Calculated properties

HfTiMoPt intermetallic in F-43m, no. 216 was studied in r2SCAN, where its mean Bader basin volume V_Bader of Hf equals 12.9 Å^3, its mean Bader basin volume V_Bader of Ti equals 9.9 Å^3, its mean Bader basin volume V_Bader of Mo equals 19.6 Å^3 and its mean Bader basin volume V_Bader of Pt equals 23.9 Å^3.

Ca2InGa in P4/mmm was studied in r2SCAN, where its worst-axis ρ0λ equals 11.8 ×10⁻¹⁶ Ω m².

Within r2SCAN+U, Co7(TeO3)4Br6 in C2/c, no. 15 is found to have a formation energy per atom of -1.10 eV/atom.

Within r2SCAN, CaY2Ga6 in P6/mmm is found to have a rigidity modulus of 55.1 GPa, a tensile modulus of 132 GPa, a lateral contraction ratio ν of 0.19, a crystallographic density Dx of 5.49 g/cc, an incompressibility K of 68.8 GPa and a universal elastic anisotropy index of 0.25.